Simulation summary

Crystal; Symmetry; Case; Functional; Result
MgPd₂PtO₆; #65; conduction electrons; HSE06 + SOC; "Seebeck coefficient S at room temperature and doping concentration 1e+18 cm⁻³ -413 μV K⁻¹; Seebeck coefficient S at room temperature and doping concentration 1e+19 cm⁻³ -235 μV K⁻¹; Seebeck coefficient S at room temperature and doping concentration 1e+20 cm⁻³ -146 μV K⁻¹; Seebeck coefficient S at room temperature and doping concentration 1e+21 cm⁻³ -112 μV K⁻¹"
ScRhSi₂; #62; holes; HSE06 + SOC; "Seebeck coefficient S at room temperature and doping concentration 1e+18 cm⁻³ 2 μV K⁻¹; Seebeck coefficient S at room temperature and doping concentration 1e+19 cm⁻³ 1 μV K⁻¹; Seebeck coefficient S at room temperature and doping concentration 1e+20 cm⁻³ 1 μV K⁻¹"